compound, space group, functional, volume per atom [Å3/atom]
Cu2Y4O7, C2/m, r²SCAN+U, 15.2